r2SCAN run on NiRu₄P₃ in P6₃mc, no. 186 finished: nearest neighbours (Ni–P) = 2.25 Å, nearest neighbours (Ru–P) = 2.26 Å
r2SCAN run on Sc₆ZrIn₃ in P2₁/m, no. 11 finished: nearest neighbours (Sc–In) = 3.00 Å, nearest neighbours (Sc–Zr) = 3.07 Å, nearest neighbours (Sc–Sc) = 3.12 Å
r²SCAN+U+rVV10 run on CuSn(NH₃)₂(OH)₆ in P1̄, no. 2 finished: nearest neighbours (H–O) = 0.98 Å, nearest neighbours (N–H) = 1.02 Å, nearest neighbours (N–Cu) = 1.99 Å, nearest neighbours (Sn–O) = 2.05 Å
r2SCAN run on CaMgGe2S6 in C2/c finished: nearest neighbours (Ge–S) = 2.16 Å, nearest neighbours (Mg–S) = 2.48 Å, nearest neighbours (Ca–S) = 2.77 Å